First-principles data

CHCHC(ads) on Ru(10-15)
functional: rev-vdW-DF2
remark: this method missed its lab check
formation energy (against CH4(g) and H2(g)): 2.07 eV